short-circuited metal-insulator-metal stack (metal: Al(111), insulator: wurtzite Al₀.₆₇Sc₀.₃₃N(0001)), 8 cation planes thick, ordered alloy with zigzag chains of the rarer cation, fcc Al strained to fit the film, abrupt single-domain model, with 1/3 N added for each outermost cation at its top interface, polarized toward the top interface, at the interface that the polarization points away from / r2SCAN+rVV10 (remark: not checked against measurements; an electrode reconstructed) / areal density of contacts from the film's N to the electrode's Al 10.9 per nm² / shortest length of contacts from the film's N to the electrode's Al 1.92 Å / mean length of contacts from the film's N to the electrode's Al 1.95 Å / areal density of contacts from the film's Sc to the electrode's Al 14.5 per nm² / shortest length of contacts from the film's Sc to the electrode's Al 2.93 Å / mean length of contacts from the film's Sc to the electrode's Al 3.24 Å